compound	symmetry	functional	result
SrZnV₂O₇	P2₁/c	r2SCAN meta-GGA	average volume per atom 13.4 Å³/atom
K2AlH5	P4/mmm	HSE06 hybrid DFT	computed minimum direct band gap 3.70 eV; D_calc 1.47 g/cc